Simulation summary

alpha-Al2O3 (space group R-3c), Mg on Al's site next to interstitial H, charge +2, C1 symmetry / PBEsol at r2SCAN's lattice / bond length r(H–O) in the defect centre: 1.020 Å / H···A distance (A = nearest acceptor faced by the defect H, here O): 1.626 Å
HfZrO4 (space group Pc), O_{i}–H_{i} complex, C1-symmetry defect of charge +1 at a 3-fold coordinated oxygen site, polar orthorhombic structure with alternating (001) layers of hafnium and zirconium / PBEsol at r2SCAN's lattice / bond length r(H–O) in the defect centre: 0.987 Å / H···A distance (A = nearest acceptor faced by the defect H, here O): 2.087 Å / O-O bond distance at the defect site: 1.442 Å